DFT results

Formula	Symmetry	Method	Enthalpy of formation [eV/atom]
LaNi2Sn	R-3m	vdW-DF-C09	-0.39